Calculated properties

formula & space group & system & method & remark & result & experiment \\
\hline
AuPdSn$_{8}$ & C222, no. 21 & - & DFT (PBEsol) & - & length of lattice vector a 6.489 Å; unit cell dimension b 11.56 Å; c-axis length 6.422 Å; crystallographic density D$_{x}$ 8.636 g/cm^3; mean nearest-neighbour (NN) spacing 2.793 Å; shortest interatomic contact 2.785 Å & - \\
SeTeW & P$\bar{3}$m1, no. 164 & ultrathin sheet, 2-layer stack & rev-vdW-DF2 & - & mean nearest-neighbour (NN) spacing 2.617 Å; distance between the outermost atomic planes 10.34 Å; average layer-to-layer distance 6.829 Å & - \\
orthorhombic SiP & Cmc21 & sheet, 1 layer & rev-vdW-DF2 & - & electron affinity χ 4.09 eV & - \\
W2TeSSe2 & Pm & - & r²SCAN+rVV10 & - & S–neighbour distance averaged over the 3 closest atoms 2.432 Å; Te–neighbour distance averaged over the 3 closest atoms 2.713 Å & - \\
PtRu$_{5}$ & P$\bar{6}$m2, no. 187 & biaxially strained by +1.5% in the (0001) plane & r2SCAN meta-GGA & - & electronic DOS in a window of about ±0.4 eV centered on the Fermi energy 0.917 states/eV per atom & - \\
Al$_{5}$Mo & R$\bar{3}$c, no. 167 & Ga at the Al position (next to 9 Al and 3 Mo), doped with 10% gallium & AM05 & - & electronic DOS in a window of about ±0.4 eV centered on the Fermi energy 0.252 states/eV per atom & - \\
HfO$_{3}$Sn & R$\bar{3}$, no. 148 & ultrathin sheet, 2-layer stack & HSE06@PBE & - & electron affinity χ 2.16 eV & - \\
C$_{4}$Ge$_{7}$Sn & Cm, no. 8 & Ga at the C position (site 2 of 4), doped with 25% gallium & DFT (PBE) & - & electronic DOS in a window of about ±0.4 eV centered on the Fermi energy 0.170 states/eV per atom & - \\
C$_{2}$N$_{2}$S$_{2}$Sr & C2/c, no. 15 & - & DFT (PBEsol) & - & Sr–neighbour distance averaged over the 4 closest atoms 2.642 Å & - \\
O$_{4}$SiTi & F$\bar{4}$3m, no. 216 & neutral O vacancy, 24 atoms/cell & LDA+U & - & calculated maximum bandgap in the neighbourhood of the Fermi energy 2.768 eV; calculated occupied-unoccupied gap 2.768 eV & - \\
CdNi$_{3}$Si$_{2}$Ti$_{3}$ & Amm2, no. 38 & - & MACE-MPA-0 (machine-learned potential) & - & cell volume per atom 14.1 Å³ per atom & - \\
Ge$_{2}$NOP & Cc, no. 9 & - & DFT (PBEsol) & - & cell volume per atom 16.5 Å³ per atom & - \\
PW & P6$_{3}$mc, no. 186 & (10$\bar{1}$0) face, 5.2 Å slab & DFT (PBEsol) & - & mean nearest-neighbour (NN) spacing 2.438 Å; geometric slab thickness excluding atomic radii 4.313 Å; shortest interatomic contact 2.409 Å & - \\
Co2NiSi6 & Immm & (100) surface, 5.7 Å film & MACE-MPA-0 (machine-learned potential) & - & surface energy per unit area 1.48 J m⁻² & - \\
GeTe & - & (100) film, about 12 Å thick & DFT (PBEsol) & - & length of lattice vector a 4.177 Å; unit cell dimension b 4.178 Å; mean nearest-neighbour (NN) spacing 2.748 Å; distance between the outermost atomic planes 8.976 Å & - \\
O$_{3}$Sc$_{2}$ & R$\bar{3}$, no. 148 & (11$\bar{2}$0) face, 10.7 Å slab & DFT (PBEsol) & - & ionization energy 6.49 eV & - \\
K2PdBr4 & P4/mmm & - & rSCAN & - & electron effective mass 0.74 m_e & - \\
delta-HfN & - & (001) face, 11.3 Å slab & r2SCAN meta-GGA & doubtful: it includes the strain energy of another functional's geometry & surface energy per unit area 1.74 J m⁻² & - \\
CaMg$_{2}$S$_{5}$Sn$_{2}$ & I4/mmm, no. 139 & (100) face, 4.0 Å slab & DFT (PBE) & - & mean nearest-neighbour (NN) spacing 2.551 Å; geometric slab thickness excluding atomic radii 2.968 Å; shortest interatomic contact 2.404 Å & - \\
Cd2HgS2Se & Cm & (010) surface, 6.2 Å film & r2SCAN meta-GGA & - & surface energy per unit area 0.38 J m⁻² & - \\
F$_{6}$GeK$_{2}$ & P$\bar{3}$m1, no. 164 & (10$\bar{1}$0) face, 19.5 Å slab & PET-MAD-S 1.6 (machine-learned potential) & - & surface energy per unit area 0.27 J m⁻² & - \\
wurtzite AlN & P63mc & (11-20) surface, 4.7 Å film & DFT-LDA & - & ionization energy 5.67 eV & AlN (P63mc): ionisation energy 9.5 eV (air-exposed epitaxial film, unchanged after sputter and anneal, synchrotron ARUPS) \\
Be$_{3}$S$_{2}$Se$_{2}$Zn & R3m, no. 160 & (11$\bar{2}$0) face, 9.0 Å slab & WC & - & calculated minimum direct energy gap 2.410 eV & - \\
Co2GeSi & P21 & - & CHGNet 0.3.0 (machine-learned potential) & - & cell volume per atom 11.6 Å³ per atom & - \\
AgLiS & Cmcm, no. 63 & (100) face, 4.5 Å slab & PBE+D3 & - & electron affinity χ 3.07 eV & - \\
C & - & O on a lattice site in a sheet, 1 out of 32 & r2SCAN meta-GGA & - & ionization energy 4.05 eV & - \\
RuRh2Co2 & I4/mmm & (110) surface, 3.7 Å film & DFT (PBEsol) & - & surface energy per unit area 2.85 J m⁻² & - \\
AlInB2O6 & R-3 & - & LAK & - & heat of formation -2.70 eV atom⁻¹ & - \\
Hg4SeS3 & Pmm2 & - & PET-OMat-S (machine-learned potential) & - & cell volume per atom 27.9 Å³ per atom & - \\
FeAsS & P21/c & - & HSE06 hybrid DFT & - & calculated bandgap 1.41 eV & band gap 0.78 eV \\
Zr3SnC4 & P-43m & - & DFT (PBEsol) & - & electron effective mass 0.31 m_e & - \\
Ge$_{2}$Si & F222, no. 22 & neutral Ge vacancy (next to 4 Si), -1% equibiaxial strain in (110) ∥ cubic {100}, supercell size: 30 atoms, μ at the Si-rich limit & DFT (PBEsol) & - & E$_{form}$ 3.09 eV & - \\